Computed values

reaction Ir(MeCp)(chd)* → Ir(cyclo[C(CH2)CHCHCHCH])(chd)* + H* on Ir(100), chd: 1,3-cyclohexadiene | optB88-vdW//rev-vdW-DF2 (remark: the same calculation in rev-vdW-DF2 missed its lab check) | E<sub>TS</sub> − E(gas-phase reactant): -3.67 eV
the transition state in the aqueous cleavage of the Hf-O bond of HfF3-OSi(OH)3 (a cluster model of a silicate of Hf) by OH⁻, 3 further explicit waters, etchant at 1 mol/L, hydrolysis; at this point: Hf-O breaks | B3LYP-D4/C-PCM | Hf–O distance to the leaving group: 3.238 Å | magnitude of the unstable-mode frequency: 74 cm-1
non-polar orthorhombic Hf<sub>0.5</sub>Zr<sub>0.5</sub>O<sub>2</sub> (space group Pbcn) co-doped with 12.5 cat.% Sc and 6.25 cat.% Mo, cell and ions relaxed to zero stress, single Hf<sub>13</sub>Zr<sub>13</sub>Sc<sub>4</sub>Mo<sub>2</sub>O<sub>64</sub> SQS cell | r²SCAN (remark: not checked against measurements) | smallest pseudocubic lattice constant: 4.921 Å | middle pseudocubic lattice parameter: 5.212 Å | longest cell edge in the pseudocubic setting: 5.734 Å
the gas-phase dissociative ionization e⁻ + WF5(SH) → WF4(SH)⁺ + F + 2 e⁻ | CCSD(T)//ωB97X-D3(BJ) (remark: not checked against measurements; some of this molecule's thresholds have a large triples correction) | thermochemical threshold E<sub>th</sub>(0 K): 13.01 eV
gas-phase protolysis NbH3Cp2 + HI → NbH2Cp2I + H2 | ωB97X-D3(BJ) | internuclear separation of the reacting Nb–H bond in the first reactant: 1.74 Å | Nb-H Mayer BO (reacting bond, reactant 1): 0.85 | Hirshfeld atomic charge on niobium in reactant 1: 0.41 e | length of the hydrogen–iodine bond that reacts in the second reactant: 1.61 Å | Mayer bond order of the second reactant's reacting hydrogen–iodine bond: 0.99
c-boron nitride, vacancy–hydrogen defect pair (V<sub>B</sub>–H<sub>i</sub>), charge 0, spin 1, about C3v symmetry, nucleus: N with 1 H at 1.02 Å and 3 B at 1.55 Å, 2.76 Å from the atom with the most spin | r2SCAN on HSE06 geometries | quadrupolar coupling constant C<sub>Q</sub> for nitrogen-14: 0.26 MHz | site spin magnetisation (Voronoi-cell integration): 0.004 electrons
S-doped 2H-MoSe<sub>2</sub> (P63/mmc) with 1% of Se sites substituted (3.2×10²⁰ cm⁻³), layered bulk, neutral dopants in a periodic supercell, undoped r2SCAN+rVV10 lattice parameters, without SOC | r2SCAN on r2SCAN+rVV10 geometries (remark: not checked against measurements) | calculated E<sub>g</sub> (undoped host): 0.998 eV | calculated doped-supercell band gap (filled to empty bands, sampled k-points): 0.998 eV
an intermediate of the gas-phase silylation Rh(acac)(cod) + SiHCl3 → Rh(SiCl3)(cod) + Hacac, singlet, whose only reacting bonds are the old Rh-O and the new Rh-Si; Hacac: acetylacetone (enol), acac: acetylacetonate, cod: 1,5-cyclooctadiene | PW6B95-D3(BJ)//ωB97X-D3(BJ) (remark: not checked against measurements) | ΔH(298 K) relative to separated reactants: -7.8 kJ mol⁻¹
one P guest atom on free-standing monolayer 1H-WSe<sub>2</sub> with a top-and-bottom pair of V_Se (closest possible) | rev-vdW-DF2 on r2SCAN+rVV10 geometries (remark: r2SCAN+rVV10 missed the one such barrier measured; bonds of the sheet break open; only between two bound sites, not for getting free; leaving the opening costs more; partly strain, at r2SCAN+rVV10's lattice constant) | penetration barrier through the sheet from the landing site: 1.35 eV
Si(100)-(2×1), with one Cl on each dimer atom, one impact of a neutral 25 eV Kr atom, incident along the normal, aimed at a point 0.1 Å from the highest Si atom, on a line that passes 0.75 Å from Cl 1.9 Å above the top and 0.10 Å from Si at the top, slab at 0 K | PBEsol molecular dynamics (remark: not checked against measurements; one trajectory, not a mean) | broken-bond count in the slab among the atoms that remain, after relaxation: 4 | number of bonds formed in the slab between the remaining atoms after relaxation: 9
(101) surface of α-cristobalite SiO<sub>2</sub> with 4.9 Q³ silanols per nm², reaction O-SiH2(NHtBu)* + iPrOH → O-SiH2(OiPr)* + tBuNH2 (co-reactant's ligand exchange; following O-H* + SiH2(NHtBu)2 → O-SiH2(NHtBu)* + tBuNH2; the grafted Si is bonded to one O of the surface), cell area 1.63 nm² | RPBE//r2SCAN+rVV10 (remark: r2SCAN+rVV10 missed its lab check on barriers; a higher saddle may lie on the way) | barrier height ΔE‡ referenced to the adsorbed reactant state: 1.08 eV | TS energy relative to isolated reactants: 0.85 eV
gaseous XeF2, name: xenon difluoride | B2GP-PLYP-D3(BJ)//ωB97X-D3(BJ) (remark: not checked against measurements; this method's vertical and adiabatic electronic energies are in an impossible order, so at least one is poor) | vertical ionization potential: 12.23 eV | IE_ad: 12.48 eV
amorphous In-Zn-O with In:Zn = 1:5, O atom (bonded to 4 Zn; 3.02 Å from the defect) at interstitial H (charge +1; as a hydroxyl; nearest metals Zn at 2.3 Å, Zn at 2.4 Å, Zn at 2.6 Å, Zn at 2.7 Å and Zn at 2.8 Å) | LAK on r2SCAN geometries (remark: such values missed their lab check; a learned potential made the glass; includes a lasting rearrangement of the glass; the sign means little, as η is near 1) | ¹⁷O quadrupolar coupling constant C_Q: -3.14 MHz
CH<sub>3</sub>CH<sub>2</sub>O on CH<sub>3</sub>-precovered Ru(0001) (5.9 CH<sub>3</sub>/nm²), supercell area of 1.02 nm² | rev-vdW-DF2 | nearest surface Ru distance from adsorbate O: 2.15 Å | r<sub>max</sub>(C–H), adsorbate-internal bonds: 1.11 Å | carbon–carbon bond length in the adsorbate: 1.51 Å | C–O bond length in the adsorbate: 1.44 Å
P substituting for W at the coincidence interface of tetragonal WSi2(110) with Ti-terminated TiN(111), substituting on the most compressed W site, one solute atom per 0.71 nm², matched at 4:9 surface cells, rotated by 0.2°, TiN strained by 1.2% and 0.4% | r²SCAN (remark: not checked against measurements; an idealized interface, with no sites tried inside the TiN) | segregation energy from substitutional solution in the WSi<sub>2</sub> bulk (negative when the solute is bound): -0.45 eV
buckled-dimer Si<sub>0.5</sub>Ge<sub>0.5</sub>(100)p(2×2) surface without adsorbates, O atom (bonded to H and O) of intact adsorbed H2O2, coverage 0.82 × 10¹⁴ cm⁻² | HSE06 ΔSCF on r2SCAN+rVV10 geometries (remark: one random arrangement of the alloy; at best metastable, as a reacted form is lower; less sure, as electrons probably drifted into a level that the hole pulls down) | binding energy E<sub>b</sub> of the oxygen 1s level with respect to the vacuum level of the surface without adsorbates (calibrated to one measured line): 537.73 eV
a-In–Ga–Zn–O with cation ratio In:Ga:Zn = 10:1:1, O atom (bonded to 3 In and 1 Zn; 2.83 Å from the defect) at interstitial H (charge -1; as H on metal; nearest metals In at 1.8 Å, Zn at 2.7 Å, In at 2.9 Å, In at 3.3 Å and Ga at 3.3 Å) | HSE06 on r2SCAN geometries (remark: such values missed their lab check; a learned potential made the glass; the structure isn't a minimum in HSE06; usually not the lowest form at this charge) | ¹⁷O quadrupolar coupling constant C_Q: 3.34 MHz
AlN(0001) slab with three F adatoms per four first-layer Al atoms, N atom (bonded to 2 C, and to Al of the surface) of intact adsorbed pyridine, coverage 1.00 × 10¹⁴ cm⁻² | r2SCAN ΔSCF on r2SCAN+rVV10 geometries (remark: not checked against measurements; the slab has an unscreened polarization field; a bond of the surface opens) | N 1s BE shift from N bonded to 2 C in gaseous pyridine: 1.29 eV | initial-state part of the N 1s shift (relative to N bonded to 2 C in gaseous pyridine): 2.70 eV | final-state (screening) part of the N 1s shift (relative to N bonded to 2 C in gaseous pyridine): -1.41 eV
Mo(CO)6 + bare TiN(111) (Ti-terminated) system, not dissociated, surface concentration 1.08E14 cm-2 | rev-vdW-DF2 (remark: the same calculation in r2SCAN+rVV10 missed its lab check) | binding energy to the surface (negative if bound): -9.69 eV
GeSe<sub>2</sub> (amorphous), reaction Ge-Se + H2O → Ge-OH + H-Se of one molecule with one Ge-Se bond, at one 2.4 Å bond picked for a low product, with the attacked Ge bonded to 4 Se, and the leaving Se to 1 Se and 1 Ge at an angle of 108° to the bond, before the molecule comes | r2SCAN+rVV10 (remark: a learned potential made the glass) | Bader charge on the attacked Ge atom: 0.94 e | AIM charge on the departing selenium atom: -0.17 e
HBr on Ge(111) terminated by one H atom per surface Ge atom, adsorbed as the whole molecule, 0.80 per square nanometre | r2SCAN+rVV10 | shortest nonbonded H···H distance between adsorbate and surface: 1.76 Å | largest change in bromine-hydrogen bond length on adsorption: 0.014 Å
SiHCl<sub>3</sub>/β-Si<sub>3</sub>N<sub>4</sub>(0001) (clean surface), adsorbed as the whole molecule, 0.67 per square nanometre | HSE06-D3//r2SCAN+rVV10 (remark: not checked against measurements; the surface is metastable, as it has a lower form; at best metastable, as a reacted form is lower in r2SCAN+rVV10) | binding energy to the surface (negative if bound): -3.58 eV
reaction C2H4* → 2 CH2* on Al/Cu-terminated η2-CuAl(001) (axes b < c < a) | harmonic transition-state theory on RPBE//rev-vdW-DF2 (remark: a much lower path may exist) | log₁₀ of the forward rate constant k<sub>f</sub> (s⁻¹) at 200 °C: -11.7 | log₁₀ of the forward rate constant k<sub>f</sub> (s⁻¹) at 300 °C: -7.3 | log₁₀ of the forward rate constant k<sub>f</sub> (s⁻¹) at 400 °C: -4.3 | log10(k<sub>rev</sub>/s⁻¹) at 300 °C, per site at unit coverages: -4.7 | log10 of the reactive sticking probability at 300 °C: -17.3
wurtzite GaN in P63mc, interstitial N next to interstitial N, charge 0, C1 symmetry, atom: one of the defect's two N, with 1 N and 2 Ga as neighbours | r²SCAN | largest principal self-force constant with all other atoms frozen: 69.9 eV/Å² | on-site force constant along the intermediate principal axis (all other atoms fixed): 28.6 eV/Å² | minimum principal value of the onsite force-constant tensor Φ<sub>ii</sub> (all other atoms clamped): 9.45 eV/Å²